* YIn4N5 (R-3m): r²SCAN calculated minimum direct energy gap 1.005 eV
* HgInGaTe4 (Ama2): PET-MAD-S 1.6+D3(BJ) (machine-learned potential) cell volume per atom 33.5 Å^3/atom
* LaPd3Se4 (Pm-3n): PET-MAD-S 1.6 (machine-learned potential) bulk modulus 97 GPa
* η-Hf3N2 (R-3m), -1% biaxial strain in the (0001) plane: SevenNet-l3i5 (machine-learned potential) cell volume per atom 13.9 Å^3/atom